First-principles data

r²SCAN predicts that Sc2Pd5Al in Pbam has a lattice constant a of 5.595 Å, a lattice constant b of 10.96 Å and a lattice constant c of 4.116 Å.
r²SCAN gives AgPd2AuO4 in P2/m a lattice constant a of 6.329 Å, a lattice constant b of 3.031 Å and a lattice constant c of 6.332 Å.
r²SCAN gives In at the Bi position in Sr4GaBi in C2/c (1 in 4) a lattice constant a of 10.42 Å, a lattice constant b of 15.08 Å, a lattice constant c of 7.201 Å, a mean distance from the doped site to its 8 nearest neighbours of 3.524 Å and a change in volume per atom of 0.288 %.
r²SCAN gives P at the Zn position in ZnN6 in C2 (12.5% P) a lattice constant a of 11.41 Å, a lattice constant b of 5.607 Å, a lattice constant c of 7.267 Å, a mean distance from the doped site to its 4 nearest neighbours of 2.157 Å and a change in volume per atom of 3.107 %.
HSE06 predicts that ScIn2N3 in P3m1 has a lattice constant a of 3.507 Å and a lattice constant c of 8.521 Å.
r²SCAN gives ZnNbF6 in P312 a lattice constant a of 4.958 Å and a lattice constant c of 4.797 Å.
When AgSbTe2 (Fm-3m) is measured, the density is 7.12 g/cm³ (composition may be Ag19Sb29Te52). r²SCAN gives AgSbTe2 in C2/m a lattice constant a of 7.522 Å, a lattice constant b of 4.327 Å, a lattice constant c of 7.402 Å, a density of 7.116 g/cm³, a mean distance to the nearest neighbour of 3.018 Å and a β of the conventional cell of 110.1 °.
In experiments on HgS (cinnabar, P3121), the density is 8.19 g/cm³. r²SCAN gives HgS in P42/mnm a lattice constant a of 7.213 Å, a lattice constant c of 4.227 Å, a density of 7.027 g/cm³, a mean distance to the nearest neighbour of 2.518 Å and a mean distance from Hg to its 4 nearest neighbours of 2.579 Å.